Calculated properties

The (101) surface of RuNiSi4 in P4/mmm (6.3 Å film) was studied in MACE-MPA-0 (machine-learned potential), where its surface energy per unit area equals 1.12 J/m^2. Within DFT (r2SCAN), the (112̄0) trigonal PbSnSSe surface in P3m1 (6.2 Å thin film) (remark: doubtful: it includes the strain energy of another functional's geometry) is found to have a surface energy per unit area of 0.34 J/m^2. The (100) surface of Rb3PtO2 in P42/mnm (6.5 Å film) was studied in DFT (PBE), where its surface energy per unit area equals 0.35 J/m^2. the (010) orthorhombic Ni₂InSb surface in Pmn2₁ (12.2 Å thin film) was studied in DFT (PBEsol), where its surface energy per unit area equals 1.23 J/m^2. Within RPBE, the (112̄0) CuPt-ordered GaAs₀.₅Sb₀.₅ surface in R3m (8.5 Å thin film) (remark: doubtful: it includes the strain energy of another functional's geometry) is found to have a surface energy per unit area of 0.33 J/m^2. the (101̄0) trigonal MnFeTe₂ surface in P3̄m1 (7.0 Å thin film) was studied in DFT (PBEsol), where its surface energy per unit area equals 0.75 J/m^2. the (112̄0) trigonal ordered In₀.₅Al₀.₅As₀.₅Sb₀.₅ surface in P3m1 (10.8 Å thin film) was studied in MACE-MPA-0 (machine-learned potential), where its surface energy per unit area equals 0.45 J/m^2. The (10-10) surface of AuCuSb2 in P-3m1 (3.8 Å film) was studied in DFT (PBE), where its surface energy per unit area equals 0.25 J/m^2. The (10-10) surface of wurtzite InN in P63mc (6.1 Å film) was studied in DFT (PBEsol), where its surface energy per unit area equals 1.27 J/m^2. Within SevenNet-0 (machine-learned potential), the (001) surface of rock-salt ScS in Fm-3m (15.4 Å film) is found to have a surface energy per unit area of 0.47 J/m^2. The (010) surface of CaCdS2O8 in Amm2 (10.4 Å film) was studied in vdW-DF2 (remark: doubtful: it includes the strain energy of another functional's geometry), where its surface energy per unit area equals 0.43 J/m^2. the (100) t-zirconium dioxide surface (10.7 Å thin film) was studied in SCAN (remark: doubtful: it includes the strain energy of another functional's geometry), where its surface energy per unit area equals 1.37 J/m^2. When ZrO2 (tetragonal, P42/nmc) is measured, the mean surface energy is 0.9 J/m² (powder, nanostructure, surface enthalpy, nanocrystalline, area from XRD crystallite size, oxide melt solution calorimetry). Within PW91, the (10-10) surface of GeTe in P63/mmc (11.0 Å film) (remark: doubtful: it includes the strain energy of another functional's geometry) is found to have a surface energy per unit area of 0.24 J/m^2. the (112̄0) rhombohedral yttrium orthoaluminate surface in R3̄c (5.3 Å thin film) was studied in DFT (PBEsol), where its surface energy per unit area equals 1.35 J/m^2. the (101) tetragonal copper(II) oxide surface in P4₂/mmc (5.0 Å thin film) was studied in DFT (PBEsol), where its surface energy per unit area equals 0.63 J/m^2. the (0001) rhombohedral aluminium phosphide surface in R3̄m (13.2 Å thin film) was studied in DFT (PBEsol), where its surface energy per unit area equals 1.53 J/m^2. Within PW91, the (110) tetragonal ordered Ti₀.₅Zr₀.₅C surface in P4/mmm (11.4 Å thin film) (remark: doubtful: it includes the strain energy of another functional's geometry) is found to have a surface energy per unit area of 1.54 J/m^2. The (110) surface of Li2PdAl in F-43m (4.3 Å film) was studied in PET-OMat-S (machine-learned potential), where its surface energy per unit area equals 0.79 J/m^2. The (0001) surface of alpha-Zr in P63/mmc (15.4 Å film) was studied in SCAN (remark: doubtful: it includes the strain energy of another functional's geometry), where its surface energy per unit area equals 1.76 J/m^2. In the lab, Zr (α (hcp), P63/mmc) shows a mean surface energy of 1.9 J/m². the (112̄0) rhombohedral Ga₂SbBi surface in R3m (11.2 Å thin film) was studied in DFT (r2SCAN), where its surface energy per unit area equals 0.47 J/m^2. the (001) tetragonal Hf₂Au surface in I4/mmm (17.3 Å thin film) was studied in DFT (r2SCAN) (remark: doubtful: it includes the strain energy of another functional's geometry), where its surface energy per unit area equals 3.01 J/m^2. Within DFT (PBE), the (11-20) surface of CdS in P63/mmc (11.5 Å film) (remark: doubtful: it includes the strain energy of another functional's geometry) is found to have a surface energy per unit area of 0.23 J/m^2. the (112̄0) rhombohedral TiTaCN surface in R3m (4.6 Å thin film) was studied in BLYP (remark: doubtful: it includes the strain energy of another functional's geometry), where its surface energy per unit area equals 2.66 J/m^2. the (001) C54 titanium disilicide surface in Fddd (10.6 Å thin film) was studied in DFT (LDA), where its surface energy per unit area equals 2.23 J/m^2.